Task: estimate the r2SCAN molecular dynamics result for the recoil ejection of MoBr from the surface of (110) surface of molybdenum, initially bare, with 1.2 bromine atoms added per square nanometer (kick along the outward normal to the group MoBr as a whole with ligands that it shared with its neighbours, which has 10 Mo-Mo and 2 Br-Mo bonds to the surface and whose Mo lies 2.09 Å below the highest atom, 0.84 nm² cell at 0 K, one trajectory after a recoil of 9.467 eV).
Answer: kinetic energy of the MoBr along the normal (at 172.03 fs) 1.02 eV, kinetic energy of the MoBr along the normal (at 232.03 fs) 0.42 eV and kinetic energy of the MoBr along the normal (at 316.03 fs) 0.21 eV